Si-site Ti near the boundary between SiO2 and polar-face 4H-SiC, 1.3 Å into the 4H-SiC from interface 2, the C face, (000-1), of 4H-SiC against SiO2, at a site bonded to 4 C
functional: TASK
remark: one site in one model; a metastable level in HSE06; includes a wider rearrangement of the stack; its depth differs with its charge
transition level above valence band of 4H-SiC (-1/-2): 1.74 eV